Task: estimate the r²SCAN+rVV10//rev-vdW-DF2 result for the reaction COH* → CO* + H* on Mo(110) (remark: not checked against measurements).
Answer: ΔE_r (each adsorbed species calculated separately) -0.91 eV

Task: estimate the rev-vdW-DF2//r²SCAN+rVV10 result for the reaction CoCp(CO)2 → Co(C5H5)(CO)* + CO* (CoCp(CO)2 = dicarbonyl(cyclopentadienyl)cobalt) at a full inhibitor layer of butanethiol (bound by BuSH → C4H9S* + ½ H2; 5.7 per nm²), less one molecule per cell, on clean ruthenium (0001) surface (1.57 nm² surface unit cell) (remark: not checked against measurements; its electronic state is in doubt; the inhibitors move aside, over an unknown barrier).
Answer: adsorbed-product state energy with respect to the isolated reactants -1.54 eV

Task: estimate the rev-vdW-DF2//r²SCAN+rVV10 result for the reaction O-[C3H9Si]* + MoO2Cl2 → O-MoOCl2(O[C3H9Si])* at a full inhibitor layer of (dimethylamino)trimethylsilane (bound by SiMe3(NMe2) + H* → SiC3H9* + C2H7N; 2.8 per nm²) on a-SiO₂ with a surface OH coverage of 4.1 per nm² (1.45 nm² surface unit cell) (remark: not checked against measurements; one patch of a glass that a learned potential made; the slab has a lower form).
Answer: adsorbed-product state energy with respect to the isolated reactants -0.14 eV

Task: estimate the r²SCAN+rVV10 result for the etch step (*Si)SiBr3 → *SiBr + SiBr2(g) (SiBr2 leaving) on Si(111) with a full layer of H, one on each top Si atom (surface unit cell of 1.15 nm²) (remark: this method missed its lab check on desorption).
Answer: energy of reaction with the products at infinite separation 1.80 eV and desorption energy (E_des) of the gas-phase product 0.34 eV